Computed values

Formula	Symmetry	Functional	Result
CsBa2SnS4Cl	P21/c, no. 14	r²SCAN+rVV10	energy of formation -1.87 eV/atom
Y3FeZn	C2/m, no. 12	DFT-r2SCAN	log moment slope with log volume 0.45; hydrostatic bulk modulus 51.1 GPa
Ti3Mo2Ni	P4/mmm, no. 123	DFT-r2SCAN	shear modulus 30.2 GPa; Young's modulus 85.7 GPa; Poisson ratio 0.42; density 7.29 g/cm³; hydrostatic bulk modulus 174 GPa; universal anisotropy index 1.5
LaCu9Zn3	C2/m, no. 12	DFT-r2SCAN	volume 13.9 Å³/atom